Simulation summary

| Formula | Space group | System | Functional | Result |
|---|---|---|---|---|
| TiNb3Ga4 | No. 25 | - | rev-vdW-DF2 | density of states N(E) averaged over approximately EF ± 0.2 eV 0.411 states/eV per atom |
| MnFeCo3Ni3 | No. 99 | +1.2% biaxial strain in the (001) plane | PET-OMat-S (machine-learned potential) | ΔE vs. the undeformed cell 1.759 meV per atom; average in-plane stress (tensile positive) 2.052 GPa |
| CaLaPt2Si4 | Amm2 | on the lattice of CaLaNi2Si4 | HSE12 | computed E_gap 0.00 eV |
| Cu2HgGeSe2Te2 | No. 5 | - | DFT (r2SCAN) | mass density 6.510 g/cm3; ⟨dNN⟩ 2.494 Å; a-axis lattice constant 8.464 Å; b-axis length 11.56 Å; lattice parameter c 8.484 Å; conventional unit-cell parameter β 90.25 deg |
| YGe2 | I41/amd | on the lattice of YSi2 | r2SCAN+SOC | density of states N(E) averaged over approximately EF ± 0.2 eV 0.350 states/eV per atom |
| In3Al2P5 | No. 160 | -3% biaxial strain in the (11-20) plane | DFT-LDA | electron effective mass m* 0.40 m_e |
| Pd8TeS | No. 81 | +3% shear strain between [110] and [001] | r2SCAN+SOC | computed E_gap 0.00 eV |
| silver(III) oxide | No. 43 | -2% biaxial strain in the (100) plane | DFT (PBEsol) | electron effective mass m* 0.91 m_e |